Calculated properties

r²SCAN run on rhombohedral AlInPSb [R3m, no. 160], magnesium atom occupying an indium lattice site (next to 4 Sb), 1 in 8 (remark: doubtful: the moment doesn't fit the electron count, so bands are partly filled on this k-mesh) finished: total magnetization of the cell = 0.543 Bohr magnetons, max. atomic spin moment ms = 0.043 Bohr magnetons
LDA run on Ca4N2ClI [R-3m], (11-20) surface, 3.7 Å film finished: CBM depth below vacuum = 1.23 eV
r2SCAN+D3(BJ)-ATM run on monoclinic Al3B5N5P3 [Cm, no. 8], two-dimensional crystal, 1 layer (remark: doubtful) finished: ionization potential (IP) = 4.93 eV
optPBE-vdW run on niobium, substitutional iron dopant, 1 in 32 finished: density of states within about 0.4 eV of the Fermi energy = 1.367 states/eV per atom
HSE06 run on tetragonal intermetallic Mg4AgCu [I422, no. 97], (100) surface plane, 6.5 Å film (remark: doubtful) finished: density of states within about 0.2 eV of the Fermi energy = 0.334 states/eV per atom
r2SCAN+rVV10 run on hexagonal intermetallic Pt3In [P63/mmc, no. 194], (0001) surface plane, 6.9 Å film finished: work function φ = 5.20 eV
r²SCAN run on trigonal hafnium tantalum niobium nitride (HfTaNbN3) [P3m1, no. 156] finished: cell parameter a = 3.007 Å, lattice constant c = 16.74 Å
r2SCAN+SOC run on tetragonal intermetallic Hf4CuGa [P4/mcc, no. 124] finished: density of states within about 0.4 eV of the Fermi energy = 1.052 states/eV per atom
r²SCAN run on tetragonal intermetallic WCoPt2 [I4/mmm, no. 139], zirconium atom occupying a tungsten lattice site, 1 in 9 finished: density of states within about 0.4 eV of the Fermi energy = 0.864 states/eV per atom, spin polarization near the Fermi level = -36.61 %, total magnetization of the cell = 13.58 Bohr magnetons, max. atomic spin moment ms = 1.764 Bohr magnetons
rev-vdW-DF2 run on monoclinic ITeV [P21/m, no. 11], two-dimensional crystal, 1 layer finished: enthalpy of formation = -0.45 eV per atom
r²SCAN run on trigonal zirconium osmium arsenide (ZrOsAs) [P31m, no. 157], neutral carbon interstitial, 27-atom cell, from the pure elements finished: formation energy E_f = 0.95 eV
OFR2 run on rhombohedral HfS3Se3Zr2 [R3, no. 146] finished: hole effective mass (harmonic mean over directions) = 0.323 mₑ
r2SCAN+SOC run on monoclinic indium copper gallium oxide (InCuGa2O4) [C2/m, no. 12], neutral indium monovacancy, 32-atom cell, from the pure elements (remark: doubtful: it includes the strain energy of another functional's geometry) finished: formation energy E_f = 0.37 eV
LDA run on orthorhombic AlAsGaSb [Pmm2, no. 25], (100) surface plane, 10.5 Å film finished: ionization potential (IP) = 4.90 eV
PBEsol run on Au7AgIn2Sb2 [C2/m], P substituting for Sb, 1 in 4 finished: ΔE_sub = 0.88 eV
MACE-MPA-0 (machine-learned potential) run on hexagonal intermetallic CrRh2 [P63/mmc, no. 194], (10-10) surface plane, 6.9 Å film finished: γ_surf = 2.22 J/m^2
r²SCAN run on rhombohedral potassium trifluorostannate(II) [R-3, no. 148], (10-11) surface plane, 16.0 Å film finished: γ_surf = 0.28 J/m^2
HISS+SOC run on monoclinic scandium gallium aluminum nitride (Sc2Ga3AlN6) [C2/m, no. 12], (100) surface plane, 4.5 Å film finished: calculated Eg (direct) = 1.274 eV
r²SCAN run on Hf3PdNi2Al3 [P-62m] finished: enthalpy of formation = -0.69 eV per atom
DD-r2SCANH run on monoclinic cesium thallium bromide (Cs2Tl3Br5) [C2/m, no. 12], selenium atom occupying a bromine lattice site (next to 2 Tl), 1 in 15 finished: calculated energy gap between occupied and unoccupied states = 2.538 eV, total magnetization of the cell = 1 Bohr magnetons, max. atomic spin moment ms = 0.367 Bohr magnetons
HSE06 run on monoclinic potassium titanium sulfide (K2TiS3) [C2/c, no. 15], scandium atom occupying a titanium lattice site, 1 in 4 finished: calculated widest DOS gap near the Fermi level EF = 1.769 eV, calculated energy gap between occupied and unoccupied states = 0.000 eV
AM05 run on intermetallic FePt2Ni8, slab model of the (100) surface, about 12 Å thick (on the ordered crystal's own axes), with Co for the outermost Pt finished: magnetic moment per atom = 0.91 μ_B/atom
GAM run on tetragonal B2C2Ca [I4/mcm, no. 140], (100) surface plane, 10.7 Å film finished: ionization potential (IP) = 4.98 eV
PBEsol run on intermetallic Fe2CuAl3, slab model of the (110) surface, about 8 Å thick, with Ag for the outermost Cu finished: magnetic moment per atom = 0.34 μ_B/atom
HLE16 run on monoclinic magnesium zinc tungsten oxide (MgZn3W4O16) [P2, no. 3], neutral magnesium interstitial, 24-atom cell finished: total magnetization of the cell = 0.013 Bohr magnetons
HSE06 run on trigonal GeSb3ScTe7 [P3m1, no. 156], neutral tellurium monovacancy (site 4 of 7), 36-atom cell finished: calculated widest DOS gap near the Fermi level EF = 0.740 eV, calculated energy gap between occupied and unoccupied states = 0.740 eV
LAK run on GeO, Al substituting for Ge in a sheet, 25% Al finished: total magnetization of the cell = 1 Bohr magnetons, max. atomic spin moment ms = 0.178 Bohr magnetons
HSE06 run on K3LaBr6 [R-3], (11-20) surface, 8.2 Å film finished: CBM depth below vacuum = 1.63 eV
HSEsol run on RhNi3Al4 [P4/mmm], (110) surface, 6.1 Å film (remark: doubtful: it includes the strain energy of another functional's geometry) finished: γ_surf = 2.01 J/m^2
r²SCAN run on orthorhombic yttrium iron nickel germanide (Y2FeNiGe4) [Amm2, no. 38], (010) surface plane, 10.2 Å film (remark: doubtful) finished: magnetic moment per atom = 0.33 μ_B/atom
HSE06 run on monoclinic scandium bismuth oxide (ScBiO3) [P21/c, no. 14], (010) surface plane, 11.1 Å film finished: calculated Eg (direct) = 3.272 eV
SOGGA11 run on rhombohedral yttrium platinum aluminum germanide (Y2PtAl6Ge4) [R-3m, no. 166], neutral antisite platinum on the germanium sublattice (7-fold site), 52-atom cell, from the pure elements (remark: doubtful: it includes the strain energy of another functional's geometry) finished: formation energy E_f = -1.01 eV